When Cd incorporated on the Ga sublattice (Cd_Ga) in NaCl-type GaTe (1 out of 16) is calculated with HSE06, the substitution energy is -0.26 eV.